HfNbC2 in R-3m; r²SCAN; D_calc: 10.38 g/cm3; energy above the convex hull of competing phases: -6 meV atom⁻¹; atomization energy per atom: 7.90 eV per atom; Fermi-level density of states: 0.31 per eV per atom